With r²SCAN molecular dynamics, we obtain for the recoil ejection of Br from the surface of hydroxylated α-Al2O3(0001), with 15.3 bridging OH per nm², then modified (OH replaced by Br: 0.7 per nm²) (one trajectory with 5.596 eV imparted along the outward normal to the topmost atom, Br, held to the surface by 1 Br-Al bond, 1.37 nm² surface cell at 0 K) a greatest force pulling the Br back of 0.93 eV/Å, a rise of the Br at the greatest force of 1.53 Å, an angle of its flight from the normal (as the Br comes clear) of 2 degrees, a kinetic energy of its lateral motion (as the Br comes clear) of 0.00 eV, a kinetic energy of the slab (as the Br comes clear) of 0.12 eV and a largest displacement in the slab (as the Br comes clear) of 0.39 Å.